| Compound | Symmetry | System | Method | Remark | Result |
|---|---|---|---|---|---|
| monoclinic Al8Te2Se3S3 | Cm, No. 8 | two-dimensional (2D) nanosheet, 2 layers | r²SCAN+D3(BJ) | doubtful | ionization potential 5.44 eV |
| rhombohedral Zr3Te2S(10-10) surface | R32, No. 155 | 5.5 Å film | DFT-PBE | - | E_vac − E_F 3.90 eV |
| beta-MoNi4(110) surface | - | 4.1 Å film | vdW-DF2 | - | surface formation energy 2.08 J m-2 |
| orthorhombic LaTiSi2(010) surface | Pmc21, No. 26 | 18.9 Å film | DFT-PBE | - | density of states within about 0.2 eV of the Fermi energy 0.845 states/eV per atom |